| Compound | Case | Method | Remark | out-of-plane internal field E_int in the film (positive if parallel to the polarization) [MV/cm] |
|---|---|---|---|---|
| a shorted capacitor of tetragonal (P4mm) BaTiO3 (001) on SrO-ended SrRuO3(001) and under Pt(001) | 17 cation planes thick, ending in TiO2, cubic perovskite SrRuO3 and fcc Pt strained to fit the film, abrupt single-domain model, polarized away from the top interface, reached by spontaneous reversal from the opposite polarity | RPBE on r²SCAN+rVV10 geometries | not checked against measurements; sensitive to spin; a band edge is near the Fermi level in r2SCAN+rVV10, so carriers may spill into the film | -0.7 |
| metal-ferroelectric-metal stack of (001)-oriented P4mm PbTiO3 and Au(001) electrodes at zero bias | 17 cation planes thick, ending in TiO2, fcc Au strained to fit the film, abrupt single-domain model | LDA on r²SCAN+rVV10 geometries | not checked against measurements; the electrode is strained by up to 5.7%; sensitive to the k-mesh; a band edge is near the Fermi level in r2SCAN+rVV10, so carriers may spill into the film | -2.5 |
| short-circuited Mo(110)/wurtzite Ga0.67Sc0.33N(0001)/Mo(110) capacitor | 8 cation planes thick, ordered alloy with zigzag chains of the rarer cation, bcc Mo strained to fit the film, single domain | r²SCAN+rVV10 | not checked against measurements; the electrode is strained by up to 5.2%; an interface reacted | 0.7 |
| a shorted capacitor of wurtzite Al0.67Sc0.33N (0001) on Mo(110) and under Ti-ended TiN(111) | 8 cation planes thick, ordered alloy with zigzag chains of the rarer cation, bcc Mo and rock-salt TiN strained to fit the film, abrupt single-domain model, polarized away from the top interface | r²SCAN+rVV10 | not checked against measurements; the top electrode is strained by up to 5.6% | 4.4 |
| a shorted capacitor of tetragonal (P4mm) PbTiO3 (001) on SrO-ended SrRuO3(001) and under Pt(001) | 17 cation planes thick, ending in TiO2, cubic perovskite SrRuO3 and fcc Pt strained to fit the film, abrupt single-domain model, polarized away from the top interface | TASK on r²SCAN+rVV10 geometries | not checked against measurements; carriers spilled into the film in r2SCAN+rVV10, so barriers and fields reflect a pinned band edge, not the interface | -4.0 |
| ferroelectric Pca2_1 HfO2(001) film sandwiched between N-terminated TaN(111) electrodes under short-circuit conditions | 8 cation planes thick, rock-salt TaN strained to fit the film, abrupt single-domain model, polarization counted from cubic fluorite | TASK on r²SCAN+rVV10 geometries | not checked against measurements; an electrode reconstructed | 12.8 |
| shorted capacitor of tetragonal (P4mm) BaTiO3 (001) between Ru(0001) electrodes | 11 cation planes thick, ending in TiO2, hcp Ru strained to fit the film, abrupt single-domain model | TASK on r²SCAN+rVV10 geometries | not checked against measurements; carriers spilled into the film in r2SCAN+rVV10, so barriers and fields reflect a pinned band edge, not the interface | -1.9 |
| ferroelectric Pca2_1 HfO2(001) film sandwiched between C-terminated TaC(111) electrodes under short-circuit conditions | 8 cation planes thick, rock-salt TaC strained to fit the film, single domain, polarization counted from cubic fluorite | r²SCAN+rVV10 | not checked against measurements; an electrode reconstructed; an interface reacted | 5.0 |
| short-circuited Pt(111)/wurtzite Al0.67Sc0.33N(0001)/Pt(111) capacitor | 8 cation planes thick, ordered alloy with zigzag chains of the rarer cation, fcc Pt strained to fit the film, single domain, with 1/3 F added for each outermost cation at its top interface, polarized toward the top interface | RPBE on r²SCAN+rVV10 geometries | not checked against measurements | -4.2 |
| short-circuited Al(111)/HfO2(001)/Al(111) capacitor with a polar Pca2_1 film | 8 cation planes thick, fcc Al strained to fit the film, abrupt single-domain model, polarization counted from cubic fluorite | PBEsol on r²SCAN+rVV10 geometries | not checked against measurements; the electrode is strained by up to 7.3% | 1.1 |
| a shorted capacitor of polar (Pca21) Hf0.5Zr0.5O2 (001) between RuAl(110) electrodes | 8 cation planes thick, ordered alloy, CsCl-type RuAl strained to fit the film, abrupt single-domain model, polarization counted from cubic fluorite, with 1/2 O added for each outermost cation at its top interface, polarized toward the top interface | TASK on r²SCAN+rVV10 geometries | not checked against measurements | 0.1 |
| ferroelectric orthorhombic (Pca2_1) Hf0.5Zr0.5O2(001) sandwiched between VN(110) electrodes under short-circuit conditions | 8 cation planes thick, ordered alloy, rock-salt VN strained to fit the film, single domain, polarization counted from cubic fluorite | PBEsol on r²SCAN+rVV10 geometries | not checked against measurements; the electrode is strained by up to 6.4%; an electrode reconstructed; an interface reacted | -0.6 |
| a shorted capacitor of tetragonal (P4mm) KNbO3 (001) between VN(001) electrodes | 16 cation planes thick, ending in NbO2 below and KO above, rock-salt VN strained to fit the film, started as one domain, polarized toward the top interface, polarity named as it started | RPBE on r²SCAN+rVV10 geometries | not checked against measurements; the film split into two opposed domains, so its polarization and field are only means; carriers spilled into the film in r2SCAN+rVV10, so barriers and fields reflect a pinned band edge, not the interface; rough, as the potential in the film isn't linear | -1.2 |
| shorted metal/ferroelectric/metal capacitor with P4mm PbTiO3 (001) on SrO-ended SrRuO3(001) (bottom) and under SrO-ended SrMoO3(001) (top) | 17 cation planes thick, ending in TiO2, cubic perovskite SrRuO3 and cubic perovskite SrMoO3 strained to fit the film, abrupt single-domain model, polarized away from the top interface, reached by spontaneous reversal from the opposite polarity | TASK on r²SCAN+rVV10 geometries | not checked against measurements; carriers spilled into the film in r2SCAN+rVV10, so barriers and fields reflect a pinned band edge, not the interface | -4.0 |
| short-circuited Ru(0001)/Hf0.5Zr0.5O2(111)/Ru(0001) capacitor with a polar Pca2_1 film | 6 cation planes thick, ordered alloy, hcp Ru strained to fit the film, abrupt single-domain model, polarization counted from cubic fluorite, with Sc in place of all the outermost cations and 1/2 O removed for each outermost cation at its top interface, polarized away from the top interface | RPBE on r²SCAN+rVV10 geometries | not checked against measurements | -1.4 |
| shorted capacitor of polar (Pca21) Hf0.5Zr0.5O2 (001) on Ti-ended TiN(111) and under Mo(110) | 8 cation planes thick, ordered alloy, rock-salt TiN and bcc Mo strained to fit the film, abrupt single-domain model, polarization counted from cubic fluorite, polarized away from the top interface | PBEsol on r²SCAN+rVV10 geometries | not checked against measurements; the film became distorted at an interface | -5.5 |